Computed values

* β-Ga2Se3 in Cc: DFT-PBEsol (remark: without LO-TO splitting) highest Γ-point phonon frequency 279 1/cm
* Cd4HgS4Te in Imm2, +2% biaxial strain in the (001) plane, other dimensions held: DFT-r2SCAN (remark: without LO-TO splitting) highest Γ-point phonon frequency 257 1/cm